When Bi2 K2 Li1 Y1 (space group P4̄m2, tetragonal) is calculated with GGA-PBEsol, the temperature coefficient of the bandgap dE_g/dT around 300 K, excluding thermal expansion is -0.504 meV/K, the PBEsol high-frequency dielectric constant is 7.9, the static dielectric constant (PBEsol) is 12.3 and the average polar phonon energy (PBEsol) is 15 meV.
We ran GGA-PBEsol on KTlBr2 (space group P4/mmm) and found that its temperature coefficient of the bandgap dE_g/dT around 300 K, excluding thermal expansion is -0.834 meV/K, its PBEsol high-frequency dielectric constant is 3.6, its static dielectric constant (PBEsol) is 14.8 and its average polar phonon energy (PBEsol) is 14 meV.
When BaF2 (Fm-3m) is measured, the electronic permittivity is 2.15 and the static permittivity is 7.34 (temperature doubtful, printed as about 20 K). We ran GGA-PBEsol on fluorite-type BaF₂ and found that its temperature coefficient of the bandgap dE_g/dT around 300 K, excluding thermal expansion is -1.865 meV/K, its PBEsol high-frequency dielectric constant is 2.4, its static dielectric constant (PBEsol) is 9.2 and its average polar phonon energy (PBEsol) is 40 meV.